Computed values

Task: estimate the vdW-DF-C09 result for PtNiGe2Si2 in No. 166.
Answer: density of states within about 0.2 eV of the Fermi level 0.340 states/eV per atom

Q: What does LDA (VWN) give for Mo2PtRh in No. 139?
A: The density of states within about 0.2 eV of the Fermi level is 0.746 states/eV per atom and the mean Fermi velocity is 4.921 10⁵ m/s.

Q: What does WC give for NbWB in No. 63?
A: The density of states within about 0.2 eV of the Fermi level is 0.325 states/eV per atom.

Task: estimate the r2SCAN result for Pt5Zn in No. 65.
Answer: density of states within about 0.2 eV of the Fermi level 0.780 states/eV per atom

Q: What does r2SCAN+rVV10 give for LaAu in No. 63?
A: The density of states within about 0.2 eV of the Fermi level is 0.668 states/eV per atom and the mean Fermi velocity is 4.778 10⁵ m/s.

Task: estimate the r2SCAN-L result for AgCu6Ge in No. 187.
Answer: density of states within about 0.2 eV of the Fermi level 0.294 states/eV per atom

Q: What does rVV10 give for 1T-VTe2 in P-3m1 (+6.75% shear strain between [1-100] and [11-20])?
A: The density of states within about 0.2 eV of the Fermi level is 0.685 states/eV per atom, the mean Fermi velocity is 2.398 10⁵ m/s, the spin polarisation near the Fermi level is 63.84 %, the largest spin moment on one atom is 1.373 μB, the energy relative to the unstrained cell is 3.902 meV/atom and the shear stress is 0.972 GPa.

Task: estimate the LDA (VWN) result for ZrTaTi2 in No. 225.
Answer: density of states within about 0.2 eV of the Fermi level 2.061 states/eV per atom and mean Fermi velocity 3.140 10⁵ m/s

Q: What does PBEsol give for TiHfNbC3 in No. 44?
A: The density of states within about 0.2 eV of the Fermi level is 0.278 states/eV per atom, the shear modulus (Hill average) is 202.4 GPa, the Young's modulus (Hill average) is 488.4 GPa, the Drude plasma energy (mean over directions) is 5.192 eV, the resistivity times mean free path, ρλ (mean over directions) is 11.71 10⁻¹⁶ Ω m² and the Poisson's ratio (Hill average) is 0.207.

Task: estimate the r2SCAN+rVV10 result for ScHfRuCo in No. 216.
Answer: density of states within about 0.2 eV of the Fermi level 0.353 states/eV per atom and mean Fermi velocity 3.840 10⁵ m/s

Q: What does WC+SOC give for ScHgGaAl in No. 47?
A: The density of states within about 0.2 eV of the Fermi level is 0.347 states/eV per atom and the mean Fermi velocity is 7.427 10⁵ m/s.

Q: What does v2-sregTM give for MgYAu2 in No. 194?
A: The density of states within about 0.2 eV of the Fermi level is 0.631 states/eV per atom.

Q: What does HSE12+SOC give for TaNi2B2 in No. 139 (lattice parameters set to HfNi2B2 values)?
A: The density of states within about 0.2 eV of the Fermi level is 0.381 states/eV per atom.

Task: estimate the PBEsol result for Ti3Ir2Pt in No. 123 (+1.2% (001) biaxial strain).
Answer: density of states within about 0.2 eV of the Fermi level 1.046 states/eV per atom and mean in-plane stress, positive in tension 4.052 GPa

Q: What does LDA give for CuGePS in No. 160 ([1-100]–[11-20] shear strain: +2.25%)?
A: The density of states within about 0.2 eV of the Fermi level is 0.082 states/eV per atom.

Task: estimate the GFN1-xTB (tight binding) result for ZrTi2Se6 in No. 148 ((0001) biaxial strain, ε_∥ = +4.5%, ε_⊥ = 0) (remark: doubtful: it relaxed to a cell whose proportions differ from the given one's by over 8%).
Answer: density of states within about 0.2 eV of the Fermi level 2.018 states/eV per atom, energy relative to the unstrained cell 28.77 meV/atom and mean in-plane stress, positive in tension 4.385 GPa